DFT results

With harmonic transition-state theory on rev-vdW-DF2, we obtain for the reaction MoH2(EtCp)2* → MoH(EtCp)2* + H* on Mo(110) precovered with 9.1 NH per nm² (1.75 nm² cell) (remark: this method missed its lab check on clean surfaces' barriers; the layer has a lower arrangement that the search missed; the barrier may be far too high, as the path may not begin at the reactant's lowest pose; may be too fast, as any rise to the separated fragments isn't counted) a log10 of the reactive sticking coefficient at 300 °C, neglecting site blocking by the layer of 0.0.